Formula; Symmetry; System; Method; Remark; Result
Ag2AlY; P6_3/mmc, No. 194; lattice parameters set to YPd2Al values; vdW-DF; -; DOS near EF (about ±0.2 eV) 0.622 states/eV per atom
BaF6MnZn; P312, No. 149; -; PBEsol+SOC; -; calculated VBM–CBM gap 1.97 eV
AuNb2; I4/mcm, No. 140; -; r²SCAN+SOC; -; DOS near EF (about ±0.2 eV) 0.902 states/eV per atom
Lu2CN2O2; P-3m1; -; r2SCAN meta-GGA; without LO-TO splitting; highest-frequency Γ mode without LO–TO splitting 2143 cm-1
SrO2; C2/c; -1.5% biaxial strain in the (001) plane; DFT (PBEsol); -; "E(ε) − E(0) 3.209 meV per atom; average in-plane stress (tensile positive) -2.114 GPa"
ordered CdS0.4Se0.6; R3m, No. 160; (0001)-plane biaxial strain: -1%; r2SCAN meta-GGA; -; V/N 27.1 Å^3/atom
Hg3Pt2Sr; P6/mmm, No. 191; lattice parameters set to SrPt2Zn3 values; r2SCAN meta-GGA; without LO-TO splitting; highest-frequency Γ mode without LO–TO splitting 271 cm-1
Au2CuSnSr; I-4m2, No. 119; -; PET-MAD-S 1.6 (machine-learned potential); without LO-TO splitting; highest-frequency Γ mode without LO–TO splitting 147 cm-1